{"formula": "AlCl on an otherwise clean Cu(111) surface", "case": "molecular adsorption, coverage 1.14 nm⁻²", "xc": "r2SCAN+rVV10", "net QTAIM charge of the adsorbate [e]": 0.95, "Δφ upon adsorption [eV]": 0.22}
{"formula": "pentamolybdenum trisilicide (Mo₅Si₃)", "sg": "I4/mcm", "case": "V_Mo, Mo site, Wyckoff 4b", "xc": "RPBE + dilute-defect thermodynamics", "remark": "not checked against measurements", "low-temperature effective formation energy at exact stoichiometry [eV]": 1.02}
{"formula": "the reaction MoO2Cl2* + SiCl3* → MoO2Cl* + SiCl4* on Si-terminated Mo3Si(110)", "xc": "rev-vdW-DF2", "r(Mo···Cl) of the scissile bond in the transition structure [Å]": 2.86, "transition-state Cl–Si distance for the bond being formed [Å]": 2.80, "ν‡ (magnitude of the imaginary frequency, fixed slab) [cm-1]": 60, "net Bader charge of the adsorbate at the transition state [e]": -1.53, "ΔE_ZPE‡ for the forward reaction [eV]": -0.01}
{"formula": "polar o-HfO₂ with 9.38% of the cations replaced by Ti", "case": "stress-free, one Hf₂₉Ti₃O₆₄ SQS, most favourable unconstrained ferroelectric reversal path identified in a cell of 32 f.u.", "xc": "DFT (PBEsol)", "remark": "not checked against measurements; the saddle is unconfirmed", "polarization switching barrier [meV per formula unit]": 54.3}
{"formula": "one Se atom on free-standing graphene with a six-atom hole (one ring)", "case": "where it comes down on the surface", "xc": "RPBE-D3(0) on r2SCAN+rVV10 geometries", "size of the largest atomic moment that opposes the main one (in its PAW sphere) [μB]": 0.52, "size of the largest atomic moment (in its PAW sphere) [μB]": 0.52}
{"formula": "Ir", "sg": "Fm-3m", "case": "under a constant hydrostatic pressure of 4 GPa, in tension along [111], other stresses relaxed, stress and strain counted from the hydrostatic state", "xc": "DFT (r2SCAN)", "length of the most stretched Ir–Ir bond at 0% tensile strain [Å]": 2.708, "length of the most stretched Ir–Ir bond at 1% tensile strain [Å]": 2.725, "length of the most stretched Ir–Ir bond at 2.5% tensile strain [Å]": 2.750, "length of the most stretched Ir–Ir bond at 5% tensile strain [Å]": 2.792, "length of the most stretched Ir–Ir bond at 7.5% tensile strain [Å]": 2.835}
{"formula": "wz-Al₀.₆₇Sc₀.₃₃N with a cation-site La concentration of 8.33%", "case": "(0001) film, in-plane biaxial strain 0%, a single quasi-random Al₂₈Sc₁₆La₄N₄₈ configuration", "xc": "DFT (r2SCAN)", "remark": "the same calculation in r2SCAN+rVV10 missed its lab check", "ε_xx^∞ (x ⊥ c)": 5.43, "ε_∞ parallel to c": 5.55}
{"formula": "the gas-phase reaction GaMe2(OiPr) → GaHMe2 + Me2CO", "xc": "ωB97M(2)//PBE0-D3(BJ)", "remark": "not checked against measurements; the saddle lies below the separated products", "enthalpy of activation, ΔH‡, at T = 298 K for one step [kJ mol⁻¹]": 120.1}
{"formula": "amorphous Ga-Zn oxide (Ga:Zn = 5:1)", "case": "O atom (bonded to 3 Ga; 3.07 Å from the defect) at interstitial H (charge -1; as H on metal; nearest metals Ga at 1.5 Å, Ga at 2.0 Å, Ga at 3.2 Å, Zn at 3.3 Å and Ga at 3.6 Å)", "xc": "DFT (r2SCAN)", "remark": "not checked against measurements; a learned potential made the glass; usually not the lowest form at this charge; includes a lasting rearrangement of the glass; without the cell's charged background, about 0.2 eV higher per unit of positive charge; with the core hole its sign may differ", "ΔE_B(O 1s, initial state) with respect to the pristine-film O average [eV]": -0.24, "initial-state O 1s core-level binding energy shift relative to the same atom in the defect-free structure [eV]": 0.06}
{"formula": "pristine CoSi₂(111) terminated by a complete Si–Co–Si triple layer", "case": "surface Co atom (bonded to 7 Si, and to 2 C of the adsorbate; 0.6 Å below the adsorbate-free surface's top heavy atom) beside intact adsorbed C2H2, 0.91 nm⁻² coverage", "xc": "PBEsol ΔSCF on r2SCAN+rVV10 geometries", "remark": "its lab check passed, but had no case like this", "ΔBE(Co 2p3/2) vs. the substrate peak [eV]": -0.03}
{"formula": "gas-phase reaction Al(CH3CH(CH2)CH3)2Cp → AlH(CH3CH(CH2)CH3)Cp + CH3C(CH2)CH3", "xc": "r2SCAN+rVV10//PBE0-D3(BJ)", "remark": "the same calculation in ωB97M-V missed its lab check", "ΔH_298K of reaction [kJ mol⁻¹]": 104.9}
{"formula": "Pd-site Rh in amorphous Pd₈₀Si₂₀", "case": "sample mean, one value per site", "xc": "RPBE on r2SCAN geometries", "remark": "not checked against measurements; a learned potential made the glass; some hops don't start from their lowest state; some hops differ from the host atom's; only 2 sites gave a value; sites were chosen for an easy hop of the host's atom", "binding energy of the solute–V_Pd pair at neighbouring sites (positive = bound) [eV]": -0.10}
{"formula": "the reaction BH3* → BH2* + H* on Mo(110) precovered with 1.7 (CH3)3CN per nm²", "case": "1.75 nm² cell", "xc": "harmonic transition-state theory on optB88-vdW//rev-vdW-DF2", "remark": "the same calculation in rev-vdW-DF2 missed its lab check on clean surfaces' barriers", "log₁₀ of the forward rate constant k_f (s⁻¹) at 200 °C": 10.5, "log₁₀ of the forward rate constant k_f (s⁻¹) at 300 °C": 11.1, "log₁₀ of the forward rate constant k_f (s⁻¹) at 400 °C": 11.5, "log10(k_rev/s⁻¹) at 300 °C, per site at unit coverages": 7.6}
{"formula": "Al3Sc", "sg": "Pm-3m", "case": "cleavage on the (100) plane, L12 structure, cut between atomic planes 2.04 Å apart, with Al and Sc outermost on one side and Al on the other", "xc": "DFT (r2SCAN)", "cleavage stress σ at an opening of 0.15 Å (unrelaxed) [GPa]": 9.72, "cleavage stress σ at an opening of 0.3 Å (unrelaxed) [GPa]": 16.2, "cleavage stress σ at an opening of 0.45 Å (unrelaxed) [GPa]": 20.0, "cleavage stress σ at an opening of 0.6 Å (unrelaxed) [GPa]": 21.5, "cleavage stress σ at an opening of 0.67 Å (unrelaxed) [GPa]": 21.7, "cleavage stress σ at an opening of 0.8 Å (unrelaxed) [GPa]": 21.2}
{"formula": "wz-AlN:Zn,Si with 4.17% Zn and 4.17% Si as percentages of all cation sites", "case": "unstressed, one Al₄₄Zn₂Si₂N₄₈ SQS, uniform polarity inversion across the flat-layer hexagonal state", "xc": "HSE06 on r2SCAN+rVV10 geometries", "remark": "not checked against measurements", "polarization switching barrier [meV per formula unit]": 249.7}
{"formula": "WSi2", "sg": "I4/mmm", "case": "free-standing 0.68 nm thick (110) film, 3 atomic layers, with 5.6 F atoms/nm² adsorbed in an ordered layer on the top face", "xc": "DFT (r2SCAN)", "remark": "magnetic here, unlike the bulk, perhaps spuriously", "maximum atomic magnetic moment [μ_B]": 0.36, "minimum local magnetic moment (negative if antiparallel to the largest) [μ_B]": 0.00, "net magnetic moment per 10-atom cell (sum of atomic moments) [μ_B]": 0.58}
{"formula": "InGaZnO₄ with an amorphous structure", "case": "In atom (neighbours O at 2.11, 2.14, 2.17, 2.20 and 2.26 Å; nearest metal In at 3.22 Å; 4.85 Å from the defect) at an O vacancy (charge +1; the missing O was bonded to 2 In, 1 Ga and 1 Zn; nearest metals Ga at 1.7 Å, In at 2.4 Å, Zn at 2.6 Å, In at 2.8 Å and Zn at 3.2 Å)", "xc": "LAK on r2SCAN geometries", "remark": "not checked against measurements; a learned potential made the glass; the isotropic part lacks core polarization; this form is never the stable one in HSE06", "A_iso(¹¹⁵In) [MHz]": 86.0, "weakest principal hyperfine coupling to the indium-115 nucleus [MHz]": 84.0, "¹¹⁵In hyperfine coupling tensor principal component (intermediate in magnitude) [MHz]": 84.0, "largest-magnitude eigenvalue of the In-115 hyperfine matrix [MHz]": 90.0}
{"formula": "single Na interstitial in amorphous SiOₓ, x = 1.75", "case": "charge state +1, E_F at midgap, averaged over the lowest-energy site of each cell", "xc": "PBEsol on r2SCAN geometries", "remark": "not checked against measurements; the glass is a bond-switching model", "solution energy relative to bulk Na [eV]": -0.91, "formation energy with μ_Na set to the energy of an isolated Na atom [eV]": -2.06}
{"formula": "hydrogen interstitial defect in amorphous In-Ga-Zn oxide of metal composition In:Ga:Zn = 2:1:1", "case": "charge state q = +1, hydroxyl with r(O–In) = 2.22, 2.30, 2.45 Å and r(H···O) = 1.8 Å to the next O", "xc": "DFT (r2SCAN)", "remark": "a learned potential made the glass; this method's wavenumbers just missed their lab check", "harmonic wavenumber of the O–H stretching mode [cm-1]": 3325, "O-H bond length [Å]": 0.986, "Q_B(H) [e]": 0.60}
{"formula": "Ca₂Pd₂Ag", "sg": "Immm", "case": "crystal structure from r²SCAN, cell edges a, b, c in order of increasing length", "xc": "DFT (PBEsol)", "areal ballistic conductance for transport normal to the (111) plane [×10¹⁵ S/m²]": 0.465}
{"formula": "a free-standing (100) film of 6 cation layers cut from antipolar orthorhombic (Pbca) Hf0.5Zr0.5O2", "case": "indexed on a 10.0 × 5.2 × 5.1 Å cell, Hf and Zr in alternate planes, at -1.5% biaxial strain, bare", "xc": "r2SCAN+rVV10", "remark": "not checked against measurements; the k-mesh can miss a band edge", "EA (bulk band edge, higher-vacuum-level surface) [eV]": 3.51, "electron affinity (EA) based on the bulk conduction band edge, on the side where the vacuum level is lower [eV]": 3.19}
{"formula": "gas-phase reaction AsMe2(SH) → AsMe2 + SH", "xc": "a collision-limit estimate on CCSD(T)//PBE0-D3(BJ)", "remark": "not checked against measurements", "maximum possible log10 k∞ at 200 °C, k∞ in s⁻¹": -11.7, "maximum possible log10 k∞ at 300 °C, k∞ in s⁻¹": -6.6, "maximum possible log10 k∞ at 400 °C, k∞ in s⁻¹": -3.1}
{"formula": "amorphous Al₂O₃ surface with an OH density of 7.2 nm⁻²", "case": "reaction O-H* + MoCp2H2 → O-MoH2(C5H5)* + CpH (MoCp2H2 = bis(cyclopentadienyl)dihydridomolybdenum) at a full inhibitor layer of acetic acid (bound by AcOH + OH* → C2H3O2* + H2O; 5.4 per nm²), less one molecule per cell,, 1.11 nm² of surface per supercell", "xc": "HSE06-D3(BJ)//r2SCAN+rVV10", "remark": "not checked against measurements; one patch of a glass that a learned potential made; the reference layer relaxed to a lower form; the slab has a lower form", "ΔE_r for forming the adsorbed products from the non-interacting reactants [eV]": 2.41}
{"formula": "elementary step CH₃CCHCCH₃* + * → CH₃CCHCCH₂* + H* on RuAl(100) with Al termination", "xc": "rev-vdW-DF2", "r(C···H) of the scissile bond in the transition structure [Å]": 1.81, "ν‡ (magnitude of the imaginary frequency, fixed slab) [cm-1]": 756, "net Bader charge of the adsorbate at the transition state [e]": -2.40, "ΔE_ZPE‡ for the forward reaction [eV]": -0.15}